According to r2SCAN meta-GGA, rhombohedral In₄AlAs₄Sb (R3m, No. 160) has a min. optical phonon freq. at Γ (imag. as negative) of 29.30 cm⁻¹, a directionally averaged lattice thermal conductivity κL at 300 K of 11.57 W/(m K), an in-plane (⊥ c) lattice thermal conductivity at 300 K of 13.23 W/(m K) and an average lattice thermal conductivity of the isotopically pure crystal at 300 K of 11.60 W/(m K).
According to DFT (PBEsol), cubic Hf₂RuZn (Fm-3m, No. 225) has a min. optical phonon freq. at Γ (imag. as negative) of 99.03 cm⁻¹.
According to vdW-DF2, triclinic PN₂F₅ (P1, No. 1) has a min. optical phonon freq. at Γ (imag. as negative) of 47.55 cm⁻¹.
At the EAM (force field) level, hexagonal WCo₅ (P-62m, No. 189) (keeping the CuCo₅ lattice) shows a min. optical phonon freq. at Γ (imag. as negative) of 125.9 cm⁻¹.
According to r2SCAN meta-GGA, hexagonal Hf₅Ta (P-62m, No. 189) has a min. optical phonon freq. at Γ (imag. as negative) of 69.76 cm⁻¹.
According to MACE-MPA-0 (machine-learned potential), tetragonal VIr₂Zn (P4/mmm, No. 123) has a min. optical phonon freq. at Γ (imag. as negative) of 75.98 cm⁻¹.
According to r2SCAN meta-GGA, Pd5Sn7 (I4mm) has a min. optical phonon freq. at Γ (imag. as negative) of 53.81 cm⁻¹.
According to r2SCAN meta-GGA, orthorhombic Ga₅Sn (Cmmm, No. 65) has a min. optical phonon freq. at Γ (imag. as negative) of -50.33 cm⁻¹.
At the r2SCAN meta-GGA level, orthorhombic ZnLa₂ (Cmcm, No. 63) shows a min. optical phonon freq. at Γ (imag. as negative) of 23.78 cm⁻¹.
According to DFT (PBEsol), Pb4MgSe5 (R-3m) has a min. optical phonon freq. at Γ (imag. as negative) of 33.98 cm⁻¹, a directionally averaged lattice thermal conductivity κL at 300 K of 1.018 W/(m K), an in-plane (⊥ c) lattice thermal conductivity at 300 K of 0.998 W/(m K), a phonon thermal conductivity along the c-axis at 300 K of 1.058 W/(m K) and an average lattice thermal conductivity of the isotopically pure crystal at 300 K of 1.020 W/(m K).
According to HSE06 hybrid DFT, tetragonal CaMo₂O₄ (I4₁/amd, No. 141) (+2.4% axial strain in the [100] direction) has a min. optical phonon freq. at Γ (imag. as negative) of -114.5 cm⁻¹.
At the DFT (PBEsol) level, MoW3O12 (Pm) (+0.8% biaxial strain in the (001) plane) shows a min. optical phonon freq. at Γ (imag. as negative) of -164.3 cm⁻¹.
At the DFT (PBEsol) level, monoclinic PbGe₉ (Cm, No. 8) shows a min. optical phonon freq. at Γ (imag. as negative) of 35.37 cm⁻¹.
According to r2SCAN meta-GGA, tetragonal YSc₂InN (P4/mmm, No. 123) (+0.75% axial strain in the [110] direction) has a min. optical phonon freq. at Γ (imag. as negative) of 112.2 cm⁻¹.
At the r2SCAN meta-GGA level, monoclinic NaTl₂TaO₄ (Cm, No. 8) shows a min. optical phonon freq. at Γ (imag. as negative) of 40.52 cm⁻¹.
At the PET-MAD-S 1.6 (machine-learned potential) level, rhombohedral Ag₃AuTeSe (R3, No. 146) (biaxial ε∥ = -0.8%, (0001) plane) shows a min. optical phonon freq. at Γ (imag. as negative) of 45.62 cm⁻¹.
According to N12, orthorhombic Ga₂InAsSb₂ (Imm2, No. 44) (+3% axial strain in the [001] direction) has a min. optical phonon freq. at Γ (imag. as negative) of 49.53 cm⁻¹.
At the PET-OMAD-S (machine-learned potential) level, rhombohedral MgSnCu₃Ag (R3m, No. 160) shows a min. optical phonon freq. at Γ (imag. as negative) of 36.84 cm⁻¹.
At the HSE06 hybrid DFT level, tetragonal YMn₂Ga₂C (P4/mmm, No. 123) shows a min. optical phonon freq. at Γ (imag. as negative) of 135.8 cm⁻¹.
According to DFT (PBEsol), orthorhombic Ti₃NbCN₃ (Pmm2, No. 25) has a min. optical phonon freq. at Γ (imag. as negative) of 156.4 cm⁻¹, an electron-phonon coupling strength λ of 0.675 and a 300 K electron mean free path of 4.075 nm.
At the DFT (PBEsol) level, cubic ZrMoZn₄ (F-43m, No. 216) (biaxial ε∥ = +1%, (111) plane) shows a min. optical phonon freq. at Γ (imag. as negative) of 96.04 cm⁻¹.
According to vdW-DF-cx, tetragonal LiMgLaPd₂ (I-4m2, No. 119) has a min. optical phonon freq. at Γ (imag. as negative) of 90.53 cm⁻¹.
At the DFT (PBEsol) level, orthorhombic La₂OsPd (Amm2, No. 38) (remark: doubtful: it relaxed to a cell whose proportions differ from the given one's by over 8%) shows a min. optical phonon freq. at Γ (imag. as negative) of 56.43 cm⁻¹, an electron-phonon coupling strength λ of 0.347 and a 300 K electron mean free path of 4.947 nm.
According to r2SCAN+D3(BJ), orthorhombic InSbS₃ (Cmc2₁, No. 36) has a min. optical phonon freq. at Γ (imag. as negative) of 29.86 cm⁻¹.